* OH-terminated α-cristobalite SiO2(101) bearing 4.9 single Si–OH groups per square nanometer, C atom (in a molecule with no bond to the surface; bonded to H and 2 C; one of 2 alike) of intact adsorbed Pd(acac)2, areal coverage of 0.61 per square nanometer: r2SCAN on r2SCAN+rVV10 geometries Bader charge of C (ground state) 0.10 e, Bader charge of C (with the core hole, counting its charge) -1.26 e, adsorbate's gain of Bader electrons with the core hole (which overstates the charge transfer) 0.07, range of the initial-state C 1s shifts over the like atoms (highest less lowest) 0.20 eV